Relaxed structures from a DFT study of As substituting for Si at the coincidence interface of tetragonal MoSi2(110) with N-terminated WC-type TaN(0001)

They can include metastable forms and reference structures, such as a clean host or a free molecule. Learned potentials proposed many of the starting structures, and made any amorphous part.

A periodic cell (AsMo26N36Si51Ta27), relaxed in r2SCAN with the first 30 atoms held:
141
Lattice="9.0347 0 0 4.4959 7.8367 0 0.5034 -0.3891 24.8409" pbc="T T T"
Ta 1.524 0.861 20.766
Ta 4.496 0.863 20.803
Ta 2.999 3.505 20.783
Ta 9.02 3.482 20.843
Ta 4.472 6.081 20.781
Ta 7.511 6.122 20.767
Ta 10.539 6.083 20.791
Ta 7.519 0.87 20.866
Ta 6.007 3.479 20.857
N 9.16 1.657 22.003
N 10.509 4.342 21.984
N 4.483 4.357 21.986
N 7.504 4.51 22
N 12.018 6.946 21.991
N 2.969 1.717 22.114
N 5.902 1.678 22.077
N 5.995 6.963 22.062
N 8.972 6.95 22.118
Mo 2.975 -0.02 23.654
Si 9.589 1.343 23.716
Si 7.448 5.036 23.714
Si 5.285 6.551 23.707
Si 5.327 1.342 23.775
Si 2.987 2.552 23.764
Si 9.707 6.548 23.767
Mo 9.79 3.927 23.936
Mo 7.496 -0.088 23.971
Mo 5.165 3.935 23.969
Si 11.974 5.192 24.121
Si 7.537 2.621 24.21
Si 3.572 1.006 1.246
Si 5.875 7.572 1.182
Si 8.13 0.989 1.303
Mo 5.837 2.318 1.346
Mo 10.38 2.328 1.271
Si 3.606 3.63 1.304
Si 5.825 4.967 1.303
Mo 8.107 6.254 1.271
Si 10.361 7.566 1.305
Si 8.142 3.653 1.407
Si 10.346 4.929 1.351
Mo 12.636 6.255 1.353
Si 2.454 2.967 3.547
Si 9.215 6.896 3.544
Mo 2.477 0.37 3.551
Mo 6.992 0.378 3.574
Si 4.733 1.678 3.582
Si 9.271 1.679 3.551
Si 6.967 2.972 3.585
Mo 4.728 4.284 3.577
Mo 9.245 4.292 3.579
Si 6.992 5.613 3.552
Si 11.523 5.611 3.569
Si 4.714 6.9 3.569
Si 3.585 1.013 5.826
Si 8.115 1.018 5.822
Mo 5.861 2.329 5.835
Mo 10.377 2.327 5.823
Si 3.611 3.647 5.827
Si 8.13 3.643 5.837
Si 5.84 4.938 5.824
Si 10.367 4.939 5.837
Mo 8.11 6.252 5.823
Mo 12.628 6.255 5.832
Si 5.856 7.563 5.833
Si 10.382 7.564 5.826
Mo 2.484 0.373 8.117
Mo 7.01 0.374 8.096
Si 4.732 1.698 8.091
Si 9.253 1.667 8.107
Si 2.441 2.961 8.067
Si 6.983 2.991 8.089
Mo 4.72 4.308 8.087
Mo 9.252 4.287 8.092
Si 7.003 5.611 8.073
Si 11.51 5.598 8.126
Si 4.719 6.902 8.128
Si 9.243 6.898 8.057
Si 10.312 7.644 10.242
Mo 10.353 2.298 10.34
Mo 5.821 2.41 10.255
Si 3.49 3.621 10.255
Si 8.132 3.643 10.343
Si 5.975 4.969 10.311
Mo 8.144 6.24 10.297
Mo 12.641 6.206 10.321
Si 8.075 1.154 10.442
Si 10.382 4.831 10.402
Si 5.838 7.468 10.422
As 3.536 0.992 10.541
Si 4.599 4.424 12.085
Si 6.402 1.134 12.256
Mo 10.734 6.412 12.298
Mo 8.791 -0.018 12.573
Si 8.046 5.735 12.65
Si 10.55 2.632 12.846
N 10.526 4.235 13.737
N 6.011 1.707 13.833
N 2.836 1.842 13.788
N 9.128 1.794 13.762
N 4.525 4.356 13.796
N 7.569 4.468 13.768
N 9.035 6.847 13.761
N 5.922 6.986 13.822
N 11.987 6.922 13.904
Ta 4.459 0.876 14.999
Ta 6.037 3.479 15.014
Ta 1.494 0.827 15.069
Ta 7.556 0.902 15.089
Ta 3.036 3.489 15.064
Ta 8.977 3.52 15.056
Ta 10.515 6.036 15.105
Ta 4.509 6.085 15.073
Ta 7.472 6.138 15.112
N 3.011 1.738 16.513
N 6.01 1.731 16.499
N 9.018 1.737 16.547
N 4.526 4.346 16.507
N 10.516 4.34 16.518
N 7.511 4.36 16.517
N 9.014 6.977 16.512
N 12.02 6.977 16.549
N 5.981 6.96 16.555
Ta 1.497 0.871 17.934
Ta 4.511 0.872 17.922
Ta 3.003 3.477 17.924
Ta 6.011 3.478 17.93
Ta 9.016 3.478 17.942
Ta 4.491 6.09 17.936
Ta 7.505 6.096 17.942
Ta 10.516 6.098 17.943
Ta 7.516 0.871 17.955
N 3.008 1.752 19.334
N 4.505 4.347 19.327
N 10.52 4.349 19.331
N 5.988 6.961 19.33
N 9.022 6.969 19.341
N 12.019 6.966 19.339
N 6.007 1.741 19.371
N 9.029 1.743 19.356
N 7.511 4.354 19.352

A periodic cell (AsMo26N36Si51Ta27), relaxed in r2SCAN with the first 30 atoms held:
141
Lattice="9.0347 0 0 4.4959 7.8367 0 0.5034 -0.3891 24.8409" pbc="T T T"
Ta 1.524 0.861 20.766
Ta 4.496 0.863 20.803
Ta 2.999 3.505 20.783
Ta 9.02 3.482 20.843
Ta 4.472 6.081 20.781
Ta 7.511 6.122 20.767
Ta 10.539 6.083 20.791
Ta 7.519 0.87 20.866
Ta 6.007 3.479 20.857
N 9.16 1.657 22.003
N 10.509 4.342 21.984
N 4.483 4.357 21.986
N 7.504 4.51 22
N 12.018 6.946 21.991
N 2.969 1.717 22.114
N 5.902 1.678 22.077
N 5.995 6.963 22.062
N 8.972 6.95 22.118
Mo 2.975 -0.02 23.654
Si 9.589 1.343 23.716
Si 7.448 5.036 23.714
Si 5.285 6.551 23.707
Si 5.327 1.342 23.775
Si 2.987 2.552 23.764
Si 9.707 6.548 23.767
Mo 9.79 3.927 23.936
Mo 7.496 -0.088 23.971
Mo 5.165 3.935 23.969
Si 11.974 5.192 24.121
Si 7.537 2.621 24.21
Si 3.559 1.009 1.245
Si 5.862 7.575 1.184
Si 8.117 0.991 1.306
Mo 5.824 2.321 1.345
Mo 10.367 2.331 1.271
Si 3.593 3.633 1.304
Si 5.812 4.97 1.305
Mo 8.094 6.256 1.27
Si 10.348 7.569 1.304
Si 8.128 3.656 1.409
Si 10.333 4.932 1.351
Mo 12.622 6.257 1.355
Si 2.429 2.973 3.547
Si 9.19 6.9 3.544
Mo 2.451 0.375 3.551
Mo 6.966 0.382 3.575
Si 4.708 1.683 3.58
Si 9.245 1.684 3.554
Si 6.941 2.977 3.588
Mo 4.704 4.289 3.578
Mo 9.22 4.297 3.581
Si 6.967 5.618 3.555
Si 11.497 5.615 3.571
Si 4.688 6.904 3.571
Si 3.551 1.021 5.825
Si 8.073 1.023 5.829
Mo 5.822 2.333 5.836
Mo 10.338 2.341 5.823
Si 3.574 3.653 5.826
Si 8.094 3.651 5.841
Si 5.804 4.944 5.83
Si 10.332 4.948 5.846
Mo 8.079 6.253 5.826
Mo 12.59 6.261 5.832
Si 5.821 7.57 5.828
Si 10.341 7.568 5.825
Mo 2.425 0.379 8.082
Mo 6.952 0.377 8.103
Si 4.677 1.702 8.099
Si 9.205 1.675 8.086
Si 2.395 2.971 8.076
Si 6.928 2.997 8.092
Mo 4.676 4.315 8.086
Mo 9.196 4.289 8.124
Si 6.963 5.624 8.072
Si 11.471 5.609 8.131
Si 4.675 6.912 8.125
Si 9.195 6.907 8.082
Si 5.663 -0.119 10.315
Mo 10.312 2.308 10.331
Mo 5.765 2.422 10.263
Si 3.469 3.556 10.281
Si 5.876 5.06 10.279
Mo 12.609 6.222 10.325
Mo 8.08 6.272 10.312
Si 3.495 1.032 10.384
Si 8.035 1.061 10.358
Si 10.401 4.881 10.385
Si 5.861 7.556 10.427
As 8.106 3.668 10.516
Si 4.639 4.401 12.081
Si 6.412 1.159 12.259
Mo 10.716 6.407 12.302
Mo 8.723 0.038 12.53
Si 7.584 6.046 12.745
Si 10.599 2.624 12.839
N 9.159 1.792 13.739
N 10.544 4.248 13.712
N 6.127 6.897 13.731
N 6.029 1.715 13.845
N 2.882 1.832 13.77
N 4.547 4.354 13.79
N 7.538 4.531 13.794
N 9.014 6.89 13.783
N 12.019 6.916 13.888
Ta 4.483 0.881 15.006
Ta 6.058 3.484 15.018
Ta 8.991 3.531 15.023
Ta 4.548 6.08 15.048
Ta 1.536 0.819 15.05
Ta 7.591 0.899 15.076
Ta 3.046 3.496 15.062
Ta 10.528 6.042 15.089
Ta 7.541 6.115 15.2
N 3.02 1.738 16.505
N 6.032 1.731 16.502
N 9.042 1.736 16.532
N 7.531 4.347 16.539
N 10.53 4.343 16.509
N 4.543 4.356 16.498
N 6.003 6.96 16.548
N 9.052 6.985 16.536
N 12.046 6.972 16.535
Ta 1.509 0.871 17.927
Ta 4.528 0.874 17.927
Ta 7.533 0.87 17.949
Ta 3.014 3.479 17.92
Ta 6.024 3.476 17.934
Ta 9.032 3.475 17.936
Ta 4.506 6.092 17.927
Ta 10.535 6.098 17.94
Ta 7.521 6.095 17.965
N 3.014 1.752 19.334
N 4.512 4.349 19.326
N 10.529 4.349 19.329
N 5.992 6.963 19.33
N 9.035 6.97 19.347
N 12.029 6.966 19.336
N 6.017 1.74 19.372
N 9.039 1.742 19.352
N 7.521 4.348 19.356

A periodic cell (AsMo26N36Si51Ta27), relaxed in r2SCAN with the first 30 atoms held:
141
Lattice="9.0347 0 0 4.4959 7.8367 0 0.5034 -0.3891 24.8409" pbc="T T T"
Ta 1.524 0.861 20.766
Ta 4.496 0.863 20.803
Ta 2.999 3.505 20.783
Ta 9.02 3.482 20.843
Ta 4.472 6.081 20.781
Ta 7.511 6.122 20.767
Ta 10.539 6.083 20.791
Ta 7.519 0.87 20.866
Ta 6.007 3.479 20.857
N 9.16 1.657 22.003
N 10.509 4.342 21.984
N 4.483 4.357 21.986
N 7.504 4.51 22
N 12.018 6.946 21.991
N 2.969 1.717 22.114
N 5.902 1.678 22.077
N 5.995 6.963 22.062
N 8.972 6.95 22.118
Mo 2.975 -0.02 23.654
Si 9.589 1.343 23.716
Si 7.448 5.036 23.714
Si 5.285 6.551 23.707
Si 5.327 1.342 23.775
Si 2.987 2.552 23.764
Si 9.707 6.548 23.767
Mo 9.79 3.927 23.936
Mo 7.496 -0.088 23.971
Mo 5.165 3.935 23.969
Si 11.974 5.192 24.121
Si 7.537 2.621 24.21
Si 3.571 1.004 1.244
Si 5.874 7.571 1.181
Si 8.129 0.987 1.303
Mo 5.836 2.316 1.346
Mo 10.38 2.326 1.27
Si 3.605 3.629 1.303
Si 10.345 4.927 1.349
Si 5.824 4.966 1.302
Mo 8.106 6.252 1.27
Si 10.361 7.565 1.304
Si 8.142 3.651 1.406
Mo 12.635 6.253 1.352
Mo 2.476 0.367 3.549
Si 2.452 2.965 3.544
Si 9.214 6.893 3.541
Mo 6.99 0.375 3.574
Si 4.732 1.675 3.578
Si 9.269 1.675 3.551
Si 6.965 2.969 3.583
Mo 4.728 4.281 3.576
Mo 9.244 4.289 3.577
Si 6.99 5.61 3.551
Si 11.521 5.607 3.566
Si 4.712 6.896 3.567
Si 3.585 1.01 5.819
Si 8.11 1.012 5.825
Mo 5.858 2.324 5.836
Mo 10.376 2.325 5.822
Si 3.607 3.643 5.824
Si 8.13 3.639 5.832
Si 5.838 4.933 5.823
Si 10.367 4.936 5.838
Mo 8.111 6.247 5.82
Mo 12.624 6.25 5.828
Si 5.856 7.56 5.826
Si 10.38 7.559 5.824
Mo 2.463 0.357 8.097
Mo 7.004 0.362 8.105
Si 4.725 1.688 8.087
Si 9.247 1.666 8.095
Si 2.441 2.96 8.075
Si 6.985 2.984 8.084
Mo 4.718 4.305 8.089
Mo 9.253 4.285 8.091
Si 7.001 5.604 8.061
Si 11.511 5.594 8.133
Si 4.704 6.891 8.1
Si 9.242 6.892 8.063
Mo 5.821 2.398 10.238
Si 5.745 -0.16 10.282
Mo 10.362 2.3 10.323
Si 3.527 3.555 10.289
Si 8.164 3.642 10.341
Si 6.006 4.897 10.293
Mo 8.143 6.242 10.292
Mo 12.649 6.202 10.339
Si 3.603 1.053 10.351
Si 8.049 1.164 10.441
Si 10.416 4.832 10.393
As 5.94 7.517 10.542
Si 4.612 4.518 12.092
Si 6.394 1.136 12.258
Mo 10.739 6.399 12.293
Mo 8.767 -0.038 12.587
Si 8.07 5.736 12.651
Si 10.559 2.628 12.84
N 10.529 4.239 13.728
N 6.013 1.711 13.833
N 2.84 1.84 13.786
N 9.136 1.795 13.759
N 4.53 4.365 13.796
N 7.574 4.474 13.766
N 9.039 6.852 13.764
N 5.916 6.991 13.829
N 11.99 6.929 13.909
Ta 4.461 0.878 15.001
Ta 6.039 3.483 15.013
Ta 1.494 0.832 15.07
Ta 7.555 0.909 15.095
Ta 3.038 3.491 15.06
Ta 8.98 3.523 15.053
Ta 10.517 6.041 15.107
Ta 4.51 6.085 15.083
Ta 7.471 6.141 15.112
N 3.012 1.741 16.513
N 6.011 1.734 16.499
N 9.021 1.741 16.547
N 4.527 4.347 16.508
N 10.518 4.342 16.517
N 7.513 4.362 16.517
N 9.016 6.979 16.513
N 5.983 6.962 16.558
N 12.021 6.978 16.551
Ta 1.498 0.873 17.935
Ta 4.513 0.873 17.923
Ta 3.005 3.479 17.924
Ta 6.012 3.479 17.93
Ta 9.017 3.48 17.941
Ta 4.492 6.091 17.939
Ta 7.506 6.097 17.943
Ta 10.517 6.1 17.944
Ta 7.518 0.872 17.956
N 3.009 1.753 19.334
N 4.505 4.348 19.328
N 10.521 4.349 19.331
N 5.989 6.962 19.33
N 9.023 6.97 19.341
N 12.02 6.967 19.34
N 6.008 1.742 19.372
N 9.03 1.744 19.357
N 7.512 4.354 19.352

A periodic cell (AsMo26N36Si51Ta27), relaxed in r2SCAN with the first 30 atoms held:
141
Lattice="9.0347 0 0 4.4959 7.8367 0 0.5034 -0.3891 24.8409" pbc="T T T"
Ta 1.524 0.861 20.766
Ta 4.496 0.863 20.803
Ta 2.999 3.505 20.783
Ta 9.02 3.482 20.843
Ta 4.472 6.081 20.781
Ta 7.511 6.122 20.767
Ta 10.539 6.083 20.791
Ta 7.519 0.87 20.866
Ta 6.007 3.479 20.857
N 9.16 1.657 22.003
N 10.509 4.342 21.984
N 4.483 4.357 21.986
N 7.504 4.51 22
N 12.018 6.946 21.991
N 2.969 1.717 22.114
N 5.902 1.678 22.077
N 5.995 6.963 22.062
N 8.972 6.95 22.118
Mo 2.975 -0.02 23.654
Si 9.589 1.343 23.716
Si 7.448 5.036 23.714
Si 5.285 6.551 23.707
Si 5.327 1.342 23.775
Si 2.987 2.552 23.764
Si 9.707 6.548 23.767
Mo 9.79 3.927 23.936
Mo 7.496 -0.088 23.971
Mo 5.165 3.935 23.969
Si 11.974 5.192 24.121
Si 7.537 2.621 24.21
Si 3.57 1.006 1.243
Si 5.873 7.572 1.18
Si 8.127 0.989 1.302
Mo 5.834 2.318 1.345
Mo 10.378 2.328 1.27
Si 3.604 3.63 1.303
Si 10.344 4.928 1.349
Si 5.822 4.967 1.302
Mo 8.105 6.253 1.27
Si 10.359 7.566 1.303
Si 8.14 3.652 1.406
Mo 12.633 6.254 1.352
Mo 2.473 0.369 3.548
Si 9.266 1.677 3.55
Si 2.449 2.966 3.544
Si 9.211 6.895 3.541
Mo 6.987 0.377 3.574
Si 4.728 1.677 3.577
Si 6.962 2.97 3.583
Mo 4.725 4.282 3.576
Mo 9.24 4.291 3.577
Si 6.987 5.612 3.55
Si 11.519 5.61 3.567
Si 4.71 6.899 3.563
Si 3.579 1.011 5.819
Si 8.106 1.015 5.825
Mo 5.853 2.326 5.837
Mo 10.368 2.329 5.819
Si 3.605 3.645 5.823
Si 8.123 3.64 5.831
Si 5.834 4.936 5.824
Si 10.36 4.937 5.834
Mo 8.106 6.246 5.821
Mo 12.624 6.254 5.826
Si 5.85 7.561 5.827
Si 10.375 7.562 5.822
Mo 2.462 0.366 8.084
Mo 6.998 0.363 8.105
Si 4.716 1.687 8.092
Si 9.245 1.665 8.098
Si 2.439 2.956 8.061
Si 6.974 2.987 8.083
Mo 4.708 4.308 8.092
Mo 9.251 4.285 8.097
Si 6.997 5.609 8.07
Si 11.524 5.611 8.09
Si 4.718 6.904 8.129
Si 9.233 6.902 8.059
Mo 5.816 2.406 10.24
Si 5.709 -0.103 10.301
Mo 10.347 2.301 10.331
Si 3.554 3.486 10.28
Si 8.077 3.618 10.335
Si 5.96 4.98 10.311
Mo 8.132 6.245 10.29
Mo 12.657 6.215 10.332
Si 3.514 0.992 10.384
Si 8.076 1.119 10.418
As 10.401 4.83 10.433
Si 5.899 7.51 10.453
Si 4.578 4.471 12.087
Si 6.429 1.168 12.256
Mo 10.754 6.413 12.307
Mo 8.766 -0.017 12.559
Si 7.962 5.81 12.666
Si 10.564 2.607 12.85
N 10.533 4.233 13.726
N 6.015 1.712 13.835
N 2.848 1.833 13.789
N 9.137 1.791 13.759
N 4.53 4.362 13.795
N 7.566 4.486 13.77
N 9.034 6.863 13.768
N 5.943 6.977 13.813
N 11.988 6.927 13.908
Ta 4.464 0.879 15.003
Ta 6.04 3.484 15.014
Ta 8.979 3.525 15.047
Ta 1.5 0.824 15.071
Ta 7.562 0.907 15.091
Ta 3.039 3.49 15.062
Ta 10.515 6.036 15.105
Ta 4.516 6.086 15.073
Ta 7.481 6.138 15.13
N 3.013 1.738 16.514
N 6.014 1.732 16.499
N 9.021 1.739 16.545
N 4.529 4.349 16.507
N 10.518 4.341 16.515
N 7.515 4.36 16.521
N 9.02 6.979 16.517
N 12.023 6.977 16.549
N 5.984 6.96 16.557
Ta 1.499 0.872 17.935
Ta 4.514 0.873 17.924
Ta 3.005 3.478 17.923
Ta 6.013 3.478 17.931
Ta 9.018 3.479 17.94
Ta 4.493 6.091 17.936
Ta 7.508 6.096 17.947
Ta 10.519 6.099 17.943
Ta 7.519 0.871 17.955
N 3.009 1.753 19.335
N 4.506 4.348 19.327
N 10.522 4.349 19.331
N 5.989 6.962 19.331
N 9.024 6.969 19.343
N 12.021 6.967 19.339
N 6.009 1.741 19.372
N 9.03 1.744 19.356
N 7.513 4.353 19.352

A periodic cell (AsMo26N36Si51Ta27), relaxed in r2SCAN with the first 30 atoms held:
141
Lattice="9.0347 0 0 4.4959 7.8367 0 0.5034 -0.3891 24.8409" pbc="T T T"
Ta 1.524 0.861 20.766
Ta 4.496 0.863 20.803
Ta 2.999 3.505 20.783
Ta 9.02 3.482 20.843
Ta 4.472 6.081 20.781
Ta 7.511 6.122 20.767
Ta 10.539 6.083 20.791
Ta 7.519 0.87 20.866
Ta 6.007 3.479 20.857
N 9.16 1.657 22.003
N 10.509 4.342 21.984
N 4.483 4.357 21.986
N 7.504 4.51 22
N 12.018 6.946 21.991
N 2.969 1.717 22.114
N 5.902 1.678 22.077
N 5.995 6.963 22.062
N 8.972 6.95 22.118
Mo 2.975 -0.02 23.654
Si 9.589 1.343 23.716
Si 7.448 5.036 23.714
Si 5.285 6.551 23.707
Si 5.327 1.342 23.775
Si 2.987 2.552 23.764
Si 9.707 6.548 23.767
Mo 9.79 3.927 23.936
Mo 7.496 -0.088 23.971
Mo 5.165 3.935 23.969
Si 11.974 5.192 24.121
Si 7.537 2.621 24.21
Si 3.571 1.002 1.244
Si 5.874 7.569 1.181
Si 8.129 0.985 1.302
Mo 5.836 2.314 1.345
Mo 10.38 2.324 1.268
Si 3.605 3.627 1.303
Si 10.346 4.925 1.349
Si 5.824 4.964 1.302
Mo 8.106 6.249 1.268
Si 10.361 7.563 1.303
Si 8.142 3.649 1.406
Mo 12.635 6.251 1.352
Mo 2.475 0.363 3.545
Si 2.452 2.961 3.545
Si 9.215 6.889 3.538
Mo 6.991 0.371 3.573
Si 4.731 1.671 3.577
Si 9.269 1.671 3.55
Si 6.965 2.965 3.583
Mo 4.727 4.276 3.576
Mo 9.244 4.285 3.575
Si 6.99 5.606 3.552
Si 11.521 5.603 3.567
Si 4.712 6.892 3.567
Si 3.585 1.003 5.819
Si 8.11 1.007 5.823
Mo 5.855 2.32 5.833
Mo 10.375 2.321 5.819
Si 3.608 3.636 5.828
Si 8.13 3.633 5.83
Si 5.835 4.926 5.825
Si 10.368 4.931 5.836
Mo 8.112 6.239 5.813
Mo 12.627 6.241 5.829
Si 5.854 7.553 5.826
Si 10.379 7.553 5.824
Si 7.008 5.604 8.038
Mo 2.471 0.351 8.08
Mo 7.004 0.355 8.093
Si 4.723 1.675 8.09
Si 9.25 1.655 8.095
Si 2.442 2.953 8.073
Si 6.987 2.968 8.078
Mo 4.72 4.303 8.109
Mo 9.248 4.277 8.087
Si 11.511 5.59 8.128
Si 4.716 6.901 8.12
Si 9.243 6.885 8.065
Mo 5.827 2.372 10.222
Mo 10.36 2.283 10.329
Si 3.509 3.478 10.309
Si 8.194 3.597 10.34
Mo 8.142 6.229 10.295
Mo 12.634 6.227 10.322
Si 10.232 7.673 10.279
Si 3.548 0.979 10.379
Si 8.08 1.108 10.424
Si 10.412 4.827 10.383
As 5.961 4.934 10.422
Si 5.908 7.559 10.449
Si 4.415 4.562 12.133
Si 6.416 1.135 12.248
Mo 10.747 6.396 12.294
Mo 8.782 -0.019 12.587
Si 8.074 5.759 12.655
Si 10.563 2.621 12.836
N 10.531 4.24 13.726
N 6.011 1.718 13.822
N 2.844 1.844 13.79
N 9.134 1.797 13.759
N 4.522 4.372 13.813
N 7.575 4.484 13.763
N 9.045 6.861 13.767
N 5.929 6.991 13.828
N 11.988 6.925 13.912
Ta 4.464 0.883 14.998
Ta 6.039 3.489 15.01
Ta 8.98 3.527 15.05
Ta 1.496 0.836 15.072
Ta 7.556 0.913 15.088
Ta 3.032 3.493 15.071
Ta 10.518 6.044 15.11
Ta 4.511 6.097 15.086
Ta 7.474 6.146 15.113
N 3.011 1.743 16.515
N 6.011 1.738 16.495
N 9.019 1.743 16.546
N 10.516 4.344 16.518
N 4.527 4.353 16.511
N 7.513 4.365 16.515
N 9.017 6.982 16.514
N 5.983 6.966 16.559
N 12.022 6.983 16.552
Ta 1.498 0.875 17.936
Ta 4.513 0.876 17.922
Ta 3.004 3.481 17.926
Ta 6.012 3.482 17.929
Ta 9.016 3.482 17.94
Ta 4.492 6.094 17.94
Ta 7.506 6.099 17.943
Ta 10.517 6.102 17.944
Ta 7.517 0.875 17.955
N 3.009 1.754 19.335
N 4.506 4.349 19.328
N 10.52 4.351 19.332
N 5.989 6.963 19.331
N 9.023 6.971 19.341
N 12.02 6.969 19.34
N 6.008 1.743 19.371
N 9.029 1.745 19.356
N 7.511 4.356 19.351

A periodic cell (AsMo26N36Si51Ta27), relaxed in r2SCAN with the first 30 atoms held:
141
Lattice="9.0347 0 0 4.4959 7.8367 0 0.5034 -0.3891 24.8409" pbc="T T T"
Ta 1.524 0.861 20.766
Ta 4.496 0.863 20.803
Ta 2.999 3.505 20.783
Ta 9.02 3.482 20.843
Ta 4.472 6.081 20.781
Ta 7.511 6.122 20.767
Ta 10.539 6.083 20.791
Ta 7.519 0.87 20.866
Ta 6.007 3.479 20.857
N 9.16 1.657 22.003
N 10.509 4.342 21.984
N 4.483 4.357 21.986
N 7.504 4.51 22
N 12.018 6.946 21.991
N 2.969 1.717 22.114
N 5.902 1.678 22.077
N 5.995 6.963 22.062
N 8.972 6.95 22.118
Mo 2.975 -0.02 23.654
Si 9.589 1.343 23.716
Si 7.448 5.036 23.714
Si 5.285 6.551 23.707
Si 5.327 1.342 23.775
Si 2.987 2.552 23.764
Si 9.707 6.548 23.767
Mo 9.79 3.927 23.936
Mo 7.496 -0.088 23.971
Mo 5.165 3.935 23.969
Si 11.974 5.192 24.121
Si 7.537 2.621 24.21
Si 3.58 0.995 1.239
Si 5.882 7.561 1.177
Si 8.139 0.979 1.297
Mo 5.844 2.307 1.34
Mo 10.388 2.317 1.26
Si 3.612 3.619 1.299
Si 10.355 4.918 1.346
Si 5.832 4.957 1.298
Mo 8.114 6.242 1.261
Mo 12.644 6.244 1.345
Si 10.368 7.555 1.301
Si 8.151 3.641 1.402
Mo 2.492 0.349 3.533
Si 9.285 1.658 3.545
Si 2.467 2.947 3.538
Si 7.007 5.592 3.543
Si 9.231 6.875 3.535
Mo 7.007 0.357 3.562
Si 4.746 1.657 3.569
Si 6.983 2.951 3.573
Mo 4.743 4.264 3.565
Mo 9.261 4.272 3.565
Si 11.537 5.589 3.56
Si 4.729 6.88 3.556
Si 3.606 0.984 5.808
Si 8.136 0.989 5.815
Mo 5.882 2.298 5.813
Mo 10.396 2.301 5.803
Si 3.629 3.614 5.814
Si 8.155 3.612 5.819
Si 5.868 4.908 5.809
Si 10.391 4.909 5.83
Mo 8.135 6.217 5.803
Mo 12.652 6.224 5.812
Si 5.878 7.533 5.81
Si 10.403 7.532 5.813
Mo 2.501 0.33 8.057
Mo 7.034 0.328 8.08
Si 4.753 1.636 8.051
Si 9.291 1.633 8.101
Si 2.476 2.925 8.07
Si 7.022 2.95 8.051
Mo 9.289 4.249 8.084
Mo 4.737 4.262 8.054
Si 7.022 5.566 8.063
Si 11.54 5.561 8.101
Si 4.759 6.878 8.091
Si 9.265 6.855 8.052
Mo 5.881 2.333 10.155
Si 3.582 0.899 10.342
Mo 10.399 2.26 10.349
Si 8.138 3.593 10.336
Si 5.972 4.897 10.258
Mo 8.16 6.193 10.279
Mo 12.762 6.164 10.26
Si 10.305 7.614 10.268
Si 8.121 1.095 10.414
As 3.692 3.503 10.434
Si 10.361 4.802 10.403
Si 5.95 7.462 10.466
Si 6.418 1.133 12.228
Mo 10.689 6.343 12.315
Si 3.882 5.158 12.404
Mo 8.834 0.029 12.573
Si 7.991 5.787 12.648
Si 10.556 2.623 12.85
N 10.511 4.244 13.747
N 6 1.712 13.809
N 9.122 1.82 13.777
N 2.835 1.855 13.804
N 4.453 4.406 13.809
N 7.548 4.495 13.765
N 9.009 6.861 13.775
N 5.955 7.007 13.849
N 11.979 6.933 13.925
Ta 4.45 0.896 14.992
Ta 6.005 3.504 14.985
Ta 1.483 0.85 15.084
Ta 7.545 0.92 15.082
Ta 3.01 3.499 15.093
Ta 8.954 3.538 15.056
Ta 4.503 6.128 15.104
Ta 7.468 6.147 15.123
Ta 10.492 6.054 15.114
N 3.001 1.748 16.522
N 5.998 1.749 16.488
N 4.513 4.364 16.515
N 7.491 4.37 16.515
N 10.5 4.354 16.526
N 9.007 6.988 16.517
N 9.004 1.751 16.553
N 5.973 6.978 16.571
N 12.012 6.99 16.559
Ta 1.489 0.882 17.941
Ta 4.506 0.882 17.922
Ta 2.995 3.486 17.933
Ta 6.001 3.487 17.925
Ta 9.005 3.487 17.944
Ta 4.484 6.1 17.946
Ta 7.497 6.105 17.947
Ta 10.509 6.107 17.949
Ta 7.508 0.882 17.955
N 3.005 1.756 19.337
N 4.501 4.352 19.329
N 10.514 4.353 19.334
N 5.985 6.967 19.334
N 9.018 6.975 19.343
N 12.014 6.974 19.342
N 6.003 1.747 19.37
N 9.024 1.748 19.358
N 7.504 4.358 19.351
